DFT results

Q: What does r2SCAN give for Sr22Nb10O47 (P1)?
A: The density is 4.90 g/cm³, the energy above competing phases is 57 meV/atom and the cohesive energy is 6.12 eV/atom.